Computed values

r2SCAN+rVV10 run on Bi3Sb2Te2 (C2/m) finished: mean Bader charge (Bi) = 0.51 e, mean Bader charge (Sb) = -0.22 e, mean Bader charge (Te) = -0.55 e
r2SCAN+U run on lead copper fluoride (PbCu₂F₆) (C2/m, No. 12) finished: mean Bader charge (Pb) = 1.67 e, mean Bader charge (Cu) = 1.43 e, mean Bader charge (F) = -0.76 e
r2SCAN run on YbAu2In4 (P21/m) finished: mean Bader charge (Yb) = 1.39 e, mean Bader charge (Au) = -1.24 e, mean Bader charge (In) = 0.27 e
r2SCAN run on scandium hafnium zirconium nitride (Sc₃HfZr₄N₈) (R3̄m, No. 166) finished: mean Bader charge (Sc) = 1.79 e, mean Bader charge (Hf) = 2.17 e, mean Bader charge (Zr) = 2.03 e, mean Bader charge (N) = -1.96 e
r2SCAN run on francium potassium gadolinium fluoride (Fr₂KGdF₆) (P1̄, No. 2) finished: mean Bader charge (Fr) = 0.93 e, mean Bader charge (K) = 0.89 e, mean Bader charge (Gd) = 2.29 e, mean Bader charge (F) = -0.84 e
r2SCAN run on niobium oxide (Nb₂O₅) (C2, No. 5) finished: mean Bader charge (Nb) = 2.78 e, mean Bader charge (O) = -1.11 e
r2SCAN+rVV10 run on calcium zinc antimonide (CaZnSb₂) (Pnma, No. 62) finished: mean Bader charge (Ca) = 1.40 e, mean Bader charge (Zn) = 0.27 e, mean Bader charge (Sb) = -0.84 e
r2SCAN run on La4Ni3Sn (Pmm2) finished: mean Bader charge (La) = 1.12 e, mean Bader charge (Ni) = -1.08 e, mean Bader charge (Sn) = -1.24 e
r2SCAN+rVV10 run on K2PtCl6-type (NH₄)₂ReBr₆ finished: mean Bader charge (N) = -1.13 e, mean Bader charge (H) = 0.49 e, mean Bader charge (Re) = 1.49 e, mean Bader charge (Br) = -0.52 e
r2SCAN run on Nb₂PdGa₃ intermetallic (P6₃/mmc, No. 194) finished: mean Bader charge (Nb) = 0.76 e, mean Bader charge (Pd) = -1.07 e, mean Bader charge (Ga) = -0.15 e
r2SCAN run on LiSbO₃ (Pnna, No. 52) finished: mean Bader charge (Li) = 0.91 e, mean Bader charge (Sb) = 3.07 e, mean Bader charge (O) = -1.33 e
r2SCAN+rVV10 run on Bi₃SbAs₄ (Pm3̄m, No. 221) finished: mean Bader charge (Bi) = 0.70 e, mean Bader charge (Sb) = 0.47 e, mean Bader charge (As) = -0.64 e
r2SCAN run on yttrium rhodium sulfide (Y₇Rh₂S₂) (Imm2, No. 44) finished: mean Bader charge (Y) = 1.30 e, mean Bader charge (Rh) = -2.90 e, mean Bader charge (S) = -1.66 e
r2SCAN run on Rb₃SiF₇ (P4/mbm, No. 127) finished: mean Bader charge (Rb) = 0.92 e, mean Bader charge (Si) = 3.41 e, mean Bader charge (F) = -0.88 e
r2SCAN run on scandium nickel arsenide (ScNi₅As) (P4/mmm, No. 123) finished: mean Bader charge (Sc) = 1.53 e, mean Bader charge (Ni) = -0.26 e, mean Bader charge (As) = -0.23 e
r2SCAN run on SrIrAl₄ intermetallic (Pmma, No. 51) finished: mean Bader charge (Sr) = 1.30 e, mean Bader charge (Ir) = -5.18 e, mean Bader charge (Al) = 0.97 e
r2SCAN+rVV10 run on C₁₅H₁₂F₂N₄O (P1̄, No. 2) finished: mean Bader charge (C) = 0.28 e, mean Bader charge (H) = 0.15 e, mean Bader charge (O) = -1.26 e, mean Bader charge (N) = -0.82 e, mean Bader charge (F) = -0.70 e
r2SCAN+rVV10 run on C21H14N4 (P-1) finished: mean Bader charge (C) = 0.19 e, mean Bader charge (H) = 0.07 e, mean Bader charge (N) = -1.22 e
r2SCAN run on La2PdPtCu (P21/m) finished: mean Bader charge (La) = 1.45 e, mean Bader charge (Pd) = -1.05 e, mean Bader charge (Pt) = -1.62 e, mean Bader charge (Cu) = -0.22 e
r2SCAN run on Li2(BF4)F (I41/amd) finished: mean Bader charge (Li) = 0.92 e, mean Bader charge (B) = 2.53 e, mean Bader charge (F) = -0.87 e
r2SCAN run on nickel platinum nitride (Ni₃PtN) (Pm3̄m, No. 221) finished: mean Bader charge (Ni) = 0.62 e, mean Bader charge (Pt) = -0.67 e, mean Bader charge (N) = -1.19 e
r2SCAN run on nickel platinum germanide (NiPtGe₂) (Pmn2₁, No. 31) finished: mean Bader charge (Ni) = 0.00 e, mean Bader charge (Pt) = -0.81 e, mean Bader charge (Ge) = 0.41 e
r2SCAN run on lanthanum aluminum nitride (La₉Al₃N₂) (P3̄m1, No. 164) finished: mean Bader charge (La) = 1.00 e, mean Bader charge (Al) = -1.76 e, mean Bader charge (N) = -1.81 e
r2SCAN run on thulium rhodium germanide (Tm₂Rh₃Ge₅) (C2/c, No. 15) finished: mean Bader charge (Tm) = 1.70 e, mean Bader charge (Rh) = -0.90 e, mean Bader charge (Ge) = -0.14 e
r2SCAN run on iron bismuth antimonide (Fe₄BiSb₁₂) (Im3̄, No. 204) finished: mean Bader charge (Fe) = 0.12 e, mean Bader charge (Bi) = 0.29 e, mean Bader charge (Sb) = -0.06 e
r2SCAN+rVV10 run on LaSn₂Bi₃ intermetallic (Pmc2₁, No. 26) finished: mean Bader charge (La) = 1.41 e, mean Bader charge (Sn) = 0.09 e, mean Bader charge (Bi) = -0.53 e
r2SCAN+rVV10 run on La2GeS (I41/amd) finished: mean Bader charge (La) = 1.60 e, mean Bader charge (Ge) = -1.75 e, mean Bader charge (S) = -1.44 e
r2SCAN+U run on lithium manganese fluoride (LiMnF₅) (Pmmn, No. 59) finished: mean Bader charge (Li) = 0.93 e, mean Bader charge (Mn) = 2.32 e, mean Bader charge (F) = -0.65 e
r2SCAN run on La5Pd2Ge2 (Cmce) finished: mean Bader charge (La) = 1.31 e, mean Bader charge (Pd) = -1.64 e, mean Bader charge (Ge) = -1.63 e
r2SCAN run on MgHf₂Rh₃ intermetallic (P4/mmm, No. 123) finished: mean Bader charge (Mg) = 1.58 e, mean Bader charge (Hf) = 1.66 e, mean Bader charge (Rh) = -1.63 e
r2SCAN run on YAu2Zn3 (P6/mmm) finished: mean Bader charge (Y) = 1.77 e, mean Bader charge (Au) = -1.02 e, mean Bader charge (Zn) = 0.09 e
r2SCAN+rVV10 run on WSeS (P-3m1) finished: mean Bader charge (W) = 1.32 e, mean Bader charge (Se) = -0.57 e, mean Bader charge (S) = -0.74 e